compound; space group; method; result
InBNP; R3m; PET-OMAD-S (machine-learned potential); "elastic constant C44 42.91 GPa; Poisson's ratio (Hill average) 0.288; longitudinal speed of sound in a polycrystal 6.484 km/s; transverse speed of sound in a polycrystal 3.537 km/s; elastic Debye temperature 490.4 K"
intermetallic Zr2TaRu6In3; Cmmm; HSE12s; density of states within about 0.4 eV of the Fermi level 0.298 states/eV per atom